Computed values

Compound	System	Functional	Remark	Result
otherwise H-covered Si(001)-2×1, strained by +3.0% in its plane	reaction Cl* + H* → HCl(g) (recombinative desorption) with one atom from each of two neighbouring top atoms that aren't dimerised (SiH-Cl and SiH-H), 2.51 nm² cell	r2SCAN+rVV10	this method missed its lab check on barriers; a lower path may exist	barrier height 2.16 eV; reverse activation energy from the adsorbed products 1.28 eV
amorphous SiO2 with a surface F density of 4.1 nm⁻²	reaction MoCl5 → MoCl4* + Cl* (opening one of the surface's Si-O bonds), 1.45 nm² cell	r2SCAN+rVV10	this method missed its lab check on barriers; one patch of a glass that a learned potential made; the slab has a lower form	energy barrier with respect to the adsorbed state 1.26 eV; apparent activation energy relative to the separated reactants 0.58 eV